First-principles data

Mg2LaTaO6 [#148] by r²SCAN+rVV10 (remark: doubtful) -> m_e* 1.13 m_e
Sr2MnTeO6 [#87] by r2SCAN meta-GGA (remark: not the ground state) -> m_e* 0.41 m_e
Ra2BaSr3Se6 [#8] by DFT (PBEsol) (remark: doubtful: it relaxed to a cell whose proportions differ from the given one's by over 8%) -> m_e* 0.40 m_e
Cd3BeSeTe3 [#25] by mBJ -> m_e* 0.18 m_e
Ba2CdIn2O6 [#12] by PBEsol+D3(BJ) -> m_e* 0.35 m_e
Al5P3AsSb [#160] by r²SCAN+SOC (remark: doubtful: the gap is so narrow that the bands may be inverted) -> m_e* 0.34 m_e
Mg4SeO3 [Pm-3m] by r2SCAN meta-GGA -> m_e* 0.29 m_e
YAgSe2 [C2] by EV93 -> m_e* 0.52 m_e
ordered Sr0.5Ca0.5S [#166] by r2SCAN meta-GGA -> m_e* 0.42 m_e
BaSr2In4O9 [R32] by r2SCAN meta-GGA -> m_e* 0.31 m_e
Po3SeS5 [#1] by HSE06+D3(BJ) (remark: doubtful) -> m_e* 0.47 m_e
Pb3CdSnTe5 [#160] by optB86b-vdW (remark: doubtful: the gap is so narrow that the bands may be inverted) -> m_e* 0.12 m_e
YAl2GaN4 [Pm] by DFT-LDA -> m_e* 0.27 m_e
Cu2InBSe4 [#82] by HSEsol -> m_e* 0.14 m_e
lithium aluminum disulfide [#115] by r2SCAN meta-GGA (remark: doubtful) -> m_e* 0.48 m_e
cesium tin trichloride [#62] by r2SCAN meta-GGA -> m_e* 0.86 m_e
RbSnP [#156] by r2SCAN meta-GGA -> m_e* 0.15 m_e
Sr2ZnPAs [#36] by HSEsol -> m_e* 0.18 m_e
Cs2SnH6 [#225] by DFT (PBEsol) -> m_e* 0.41 m_e
LuZrTaO6 [P42nm] by r²SCAN+rVV10 -> m_e* 1.58 m_e
Zn2Al2Se5 [P-3m1] by PBEsol+D3(BJ) (remark: doubtful: the gap is so narrow that the bands may be inverted) -> m_e* 0.26 m_e
InGa5AlAs7 [#160] by HSE06 hybrid DFT -> m_e* 0.06 m_e
Cs4Zn4AsP3 [#44] by DFT (PBEsol) (remark: doubtful) -> m_e* 0.33 m_e
ordered Ga0.4Al0.6As [#8] by DFT (PBEsol) -> m_e* 0.08 m_e